crystal & case & method & remark & result \\
\hline
interstitial H atom close to the interface between SiO$_2$ and Si(001) (model no. 2) & 0.4 Å into the Si from interface 2, bonded to 2 Si at charge +1, bonded to 1 Si at charge -1 & TASK & one site in one model; a metastable level in HSE06; its depth differs with its charge; the same calculation in HSE06 missed its lab check & E$_t$ − E$_v$ (+1/0), Si 0.68 eV \\
Si(001)/Si$_4$O$_5$N$_2$ interface & Si dangling bond (backed by three Si, a model of the Pb1 centre) with N in place of the Si near the interface, 1.1 Å into the Si from interface 2 & HISS & one site in one model; one charge is only metastable; the same calculation in HSE06 missed its lab check & E$_t$ − E$_v$ (+1/0), Si -1.28 eV \\
interstitial H near the interface of Si3N4 on Si(001) & 1.0 Å into the Si from interface 1, bonded to 1 N at charge +1, bonded to 1 Si at charge -1 & HISS & one site in one model; a metastable level in HSE06; the same calculation in HSE06 missed its lab check & E$_t$ − E$_v$ (+1/0), Si 1.27 eV; E$_t$ − E$_v$ (0/-1), Si 0.84 eV \\
•Si≡Si_3 centre near the interface of Si(001)/SiO$_2$/HfO$_2$ & 0.6 Å into the Si from interface 1, the upper (001) face of Si against SiO2 & DFT (r2SCAN) & one site in one model; the same calculation in HSE06 failed its lab check & E$_t$ − E$_v$ (0/-1), Si 0.57 eV \\
O vacancy near the interface of Hf$_{0.5}$Zr$_{0.5}$O$_2$/SiO$_2$ on the (001) surface of Si & 2.8 Å into the amorphous Hf0.5Zr0.5O2 from interface 3, the second interface of SiO2 with Hf0.5Zr0.5O2, at a site bonded to 1 Hf + 3 Zr & hybrid DFT (HSE06) & one site in one model; the defect moves or rebonds away from this site; a lower structure may be missing; this method missed its lab check & E$_t$ − E$_v$ (+2/0), Si 0.70 eV; trap depth below the Si conduction band, +2/0 transition 0.42 eV; +2/0 trap level above the valence band edge of amorphous Hf$_{0.5}$Zr$_{0.5}$O$_2$ 3.95 eV; conduction band minimum of amorphous Hf$_{0.5}$Zr$_{0.5}$O$_2$ minus the (+2/0) charge transition level 1.36 eV; +2/0 trap level above the valence band edge of amorphous SiO$_2$ 4.56 eV; conduction band minimum of amorphous SiO$_2$ minus the (+2/0) charge transition level 2.91 eV \\
interstitial H near the Al$_2$O$_3$/Si(001) interface & 6.4 Å into the amorphous Al2O3 from interface 2, the lower (001) face of Si against Al2O3, bonded to 1 O at charge +1, bonded to 2 Al at charge -1 & TASK & one site in one model; the same calculation in HSE06 missed its lab check & E$_t$ − E$_v$ (+1/-1), Si 0.59 eV \\
interstitial H near the HfO$_2$/Si(001) interface & 0.3 Å into the Si from interface 1, the upper (001) face of Si against HfO2, bonded to 1 O at charge +1, bonded to 2 Hf at charge -1 & TASK & one site in one model; one charge is only metastable; its depth differs with its charge; the same calculation in HSE06 missed its lab check & E$_t$ − E$_v$ (+1/-1), Si 1.16 eV \\